Simulation summary

According to HSE06-D3(BJ)//r2SCAN+rVV10, the etch step HF(g) → F (on 1 Mo) + H (on 2 Mo) (HF splitting its H-F bond, starting over Mo and S) on monolayer MoS2, with one top S in 16 missing (1.40 nm² cell) (remark: not checked against measurements) has an activation barrier (from the adsorbed state) of 0.65 eV, a transition-state energy (relative to the separated reactants) of 0.43 eV and a reverse barrier of 0.41 eV.